Randomly distributed substitutional Ru on Al sites in RuAl [Pm3̄m] (defects on 6.1 out of 100 sites in the crystal or 12% of aluminum positions, ferromagnetic start, no atomic motion, orientational average, majority and minority spins conducting in parallel) was studied in LDA + Kubo-Greenwood on PBEsol geometries (remark: spin mixing could raise it), where its residual electrical resistivity equals 48.9 micro-ohm cm and its residual resistivity per unit defect concentration equals 8.0 μΩ cm per % of sites.